With r²SCAN, we obtain for Na3Mn2BiO6 in C2 an effective mass of electrons of 1.87 m_e. With GGA-PBEsol, we obtain for BaLaS2F in P4/nmm a direction-averaged hole mass m_h (harmonic mean) of 1.320 m_e. Calculations on CaZnO2 in Pmmn with rigid-ion Morse (force field) yield a lowest ω_opt(Γ) (< 0 if imaginary) of -143.1 1/cm. Calculations on MgY2SiN4 in I-42m with GGA-PBEsol yield a stiffness matrix element C13 of 116.6 GPa, a stiffness matrix element C33 of 118.6 GPa, a stiffness matrix element C44 of 44.44 GPa, a Poisson's ratio (Voigt–Reuss–Hill average) of 0.383, an aggregate compressional wave velocity V_P of 6.270 km/s and a transverse sound velocity v_t of the polycrystalline aggregate of 2.736 km/s.